{"formula": "CoFeNi2Pd4", "sg": "P4mm, #99", "xc": "MACE-MPA-0 (machine-learned potential)", "elastic constant C44 [GPa]": 110.9, "Poisson's ratio (Hill average)": 0.308, "longitudinal speed of sound in a polycrystal [km/s]": 5.260, "transverse speed of sound in a polycrystal [km/s]": 2.769, "elastic Debye temperature [K]": 387.3}
{"formula": "ordered Mg0.25Zn0.5Hg0.25Se", "sg": "C2, #5", "xc": "HSE06", "lattice constant a [Å]": 8.342, "lattice constant b [Å]": 11.65, "lattice constant c [Å]": 5.900, "density [g/cm³]": 5.497, "mean distance to the nearest neighbour [Å]": 2.509}
{"formula": "AgAuCo4Y6", "sg": "I4/mmm, #139", "xc": "PBEsol+DMFT", "largest lasting moment of a d shell in the paramagnet [μB]": 0.384, "largest instantaneous moment of a d shell [μB]": 1.466, "mass enhancement of the quasiparticles": 1.560}
{"formula": "Mo2Si2V", "sg": "P4/mbm, #127", "case": "(001) in-plane biaxial strain of -2.4%", "xc": "r²SCAN", "lattice constant a [Å]": 6.301, "lattice constant c [Å]": 3.423, "density [g/cm³]": 7.307, "mean distance to the nearest neighbour [Å]": 2.433, "shortest distance from V to its first shell of neighbours [Å]": 2.456, "longest distance from V to its first shell of neighbours [Å]": 2.456}
{"formula": "Cu2FePd", "sg": "I-4m2, #119", "case": "120° spiral spin structure", "xc": "r²SCAN", "magnetic moment [μB/atom]": 0.0}
{"formula": "Rh3Ni7", "sg": "C2/m", "xc": "mBEEF", "magnetic moment [μB/atom]": 0.8}
{"formula": "Pb3Se4Sn", "sg": "C2/m, #12", "case": "at p = 1 GPa", "xc": "PBE0", "calculated band gap [eV]": 0.9}
{"formula": "Ni2SiV", "sg": "P21/m, #11", "case": "at p = 15 GPa", "xc": "r²SCAN", "longest distance from Ni to its first shell of neighbours [Å]": 2.676, "change in volume [%]": -5.904}
{"formula": "Mo3V4", "sg": "I4/mmm, #139", "xc": "PET-OMAD-S (machine-learned potential)", "formation energy [eV/atom]": -0.1}
{"formula": "BiNa3Sb2Sr3", "sg": "P-62m, #189", "xc": "LDA", "volume [Å³/atom]": 30}
{"formula": "CoGe2Ni2Ti", "sg": "P4mm, #99", "xc": "r²SCAN", "density of states within about 0.2 eV of the Fermi level [states/eV per atom]": 0.455, "spin polarisation near the Fermi level [%]": -8.81, "largest spin moment on one atom [μB]": 1.774}
{"formula": "brookite TiO2", "sg": "Pbca", "case": "+4.5% shear strain between [010] and [001]", "lab value": "unstrained TiO2 (anatase, I41/amd): hole mass = 0.8 m_e", "xc": "SCAN", "hole mass (harmonic mean over directions) [m_e]": 1.584}